compound, case, method, remark, "ionisation energy minus that of the adsorbate-free film (taken from the bulk valence band edge, mean of both sides) [eV]"
a free-standing (010) film of 6 cation layers cut from polar orthorhombic (Pca21) ZrO2, "polar axis c, with 4 H2O taken up on each face per 27 Å² cell", one-shot HSE06 on r²SCAN+rVV10 orbitals and geometries, not checked against measurements; the bare film is only metastable; some molecules are loosely bound and turn easily; sensitive to the arrangement of H, 0.18
vacuum-separated HfO2 (101) slab containing 8 cation planes and constructed from the non-centrosymmetric orthorhombic structure (space group Pca2_1), "spontaneous polarization along c, positive termination gains 2 F⁻ and negative termination has 2 O swapped for F, both per 36 Å²", r²SCAN+rVV10, not checked against measurements; the bare film is only metastable; it may have no barrier to the lower form; only metastable, 0.87
isolated slab with 6 metal-atom layers built from bulk P21/c Hf0.5Zr0.5O2 in the (010) orientation, "layer-by-layer Hf/Zr alternation, 2 O per surface exchanged for F (2 F per O) in a 27 Å² cell", one-shot HSE06 on r²SCAN+rVV10 orbitals and geometries, not checked against measurements, 0.47
free-standing 6-cation-layer (100) slab of body-centred tetragonal P42/mnm AlN, "planes indexed in a 5.3 × 5.3 × 3.1 Å lattice, (2×1) surface mesh, loading of 3 H2O/33 Å² on each face", one-shot HSE06 on r²SCAN+rVV10 orbitals and geometries, not checked against measurements; sensitive to the arrangement of H, -0.74
free-standing (10-11) film of 6 cation layers cut from hexagonal (P-3m1) La2O3, "planes indexed in a 3.9 × 3.9 × 6.1 Å lattice, (2×1) surface mesh, loading of 3 HF/55 Å² on each face", one-shot HSE06 on r²SCAN+rVV10 orbitals and geometries, not checked against measurements; sensitive to the arrangement of H, 3.90